{"compound": "In₆P₃AsSb₂", "space_group": "P3m1, No. 156", "system": "-1.5% [1-100] uniaxial strain", "method": "HISS", "remark": "doubtful: the result may have an error that comes from the set-up or the analysis", "elastic strain energy [meV atom⁻¹]": 2.305, "longitudinal stress in uniaxial tension (+) or compression (−) [GPa]": -1.613}